crystal; symmetry; system; method; energy relative to the unstrained cell [meV/atom]; mean in-plane stress, positive in tension [GPa]
monoclinic Zn₄SiGe₃O₁₂; No. 8; +3% biaxial strain in the (010) plane, other dimensions held; rigid-ion Morse (force field); 6.148; 1.999
trigonal SiSe₂; No. 164; +1.5% biaxial strain in the (0001) plane; MACE-MPA-0+D3(BJ) (machine-learned potential); 5.423; 2.709